First-principles data

formula  symmetry  system  method  remark  ΔEf [eV]
Ag2HgGeTe4  I-4  neutral Hg vacancy, pure-element reservoirs, 32-atom supercell  optB88-vdW  doubtful: it includes the strain energy of another functional's geometry  0.67
ordered In0.6Ga0.4P0.4Sb0.6  Cm  neutral Sb-on-In antisite (next to 4 Sb), pure-element reservoirs, 30-atom supercell  AM05  doubtful: it includes the strain energy of another functional's geometry  1.19
BaZnGa2Al  I-4m2  neutral Al self-interstitial, pure-element reservoirs, 25-atom supercell  DFT-PBEsol  -  2.21
Mo12PtSi3  Pmmm  neutral Mo vacancy (site 4 of 5), pure-element reservoirs, 32-atom supercell  DFT-r2SCAN  -  2.69